DFT results

* Zr2Co2In (P4/mbm), Na substituting for Zr, 12.5% Na: PBE DOS near EF (about ±0.4 eV) 1.052 states/eV per atom
* SnSi2Ge3 (P3m1), neutral germanium antisite on the tin site, supercell of 24 atoms: rSCAN (remark: doubtful) DOS near EF (about ±0.4 eV) 0.028 states/eV per atom
* titanium mononitride: r2SCAN DOS near EF (about ±0.4 eV) 0.401 states/eV per atom
* GaIn6Sb7 (R3m): LDA (remark: doubtful) DOS near EF (about ±0.4 eV) 0.060 states/eV per atom
* manganese antimonide (P63/mmc), (11-20) surface plane, 6.0 Å thin film: PBE DOS near EF (about ±0.4 eV) 0.576 states/eV per atom, spin polarisation in the vicinity of the Fermi level 4.42 %, largest on-site spin moment 3.994 μ_B
* C15 Bi2Rb: r2SCAN (remark: doubtful) DOS near EF (about ±0.4 eV) 0.403 states/eV per atom
* NbTiC2 (R-3m): rSCAN DOS near EF (about ±0.4 eV) 0.299 states/eV per atom
* Si3C2Ge (I-4m2), boron substitutional on carbon, 1 out of 10: PBE DOS near EF (about ±0.4 eV) 0.182 states/eV per atom